crystal; symmetry; functional; result
Ca2IrPtGe4; Amm2; r2SCAN; formation energy -0.67 eV/atom
BiSb2As; R3m; r2SCAN+rVV10; mean interband ε2 from 800 to 2500 nm 20
Mg4Au; I4/m; r2SCAN; "interband ε2 (0.5 eV) 83; interband ε2 (0.75 eV) 101; interband ε2 (1 eV) 56; interband ε2 (1.25 eV) 38; interband ε2 (1.5 eV) 30; interband ε2 (2 eV) 18"
PbMg(SO4)2; C2/m; r2SCAN shifted to the HSE06 gap; "refractive index at long wavelengths 1.70; electronic permittivity 2.90; refractive index at 589 nm 1.72; birefringence at long wavelengths 0.033; birefringence at 589 nm 0.033; Abbe number 54"
Gd3InO6; Cmc21; r2SCAN; "elastic constant (C44) 44.9 GPa; elastic constant (C55) 46.2 GPa; elastic constant (C66) 42.6 GPa"
K3Na2TlBr6; C2/m; r2SCAN+rVV10; "energy above hull 26 meV/atom; cohesive energy 3.08 eV/atom; density 3.65 g/cm³; formation energy with spin-orbit coupling -1.706 eV/atom"
Cs2CaZn2S4; C2/m; r2SCAN+rVV10; volume 26.1 Å³/atom
La2MgGa; P4/mmm; r2SCAN; states at the Fermi level 1.11 per eV per atom
Sr2CoZnN; P4/mmm; r2SCAN; bulk modulus 59 GPa
Ba2Mo3O10; C2/m; r2SCAN+U; "electron mass (at 4° from c) 3.0 m_e; electron mass (along b) 5.0 m_e; electron mass (at 4° from the normal to the bc plane) 12 m_e"
VRuIr; Cmcm; r2SCAN; "states at Fermi level with spin-orbit coupling 0.97 per eV per atom; cohesive energy with spin-orbit coupling 6.03 eV/atom"
RbCdRuCl6; C2; HSE06; sizes of the largest moments within atomic spheres (Ru) 0.76 μB